- VMg30CaO32 (space group P4/mmm): r²SCAN+U mean onsite force constant of the calcium atoms 282 N/m, mean onsite force constant of the magnesium atoms 187 N/m, mean onsite force constant of the vanadium atoms 291 N/m, mean onsite force constant of the oxygen atoms 197 N/m
- ZnC2S2O6F6 (space group R-3): r²SCAN+rVV10 mean onsite force constant of the zinc atoms 142 N/m, mean onsite force constant of the carbon atoms 769 N/m, mean onsite force constant of the sulfur atoms 1241 N/m, mean onsite force constant of the oxygen atoms 389 N/m, mean onsite force constant of the fluorine atoms 282 N/m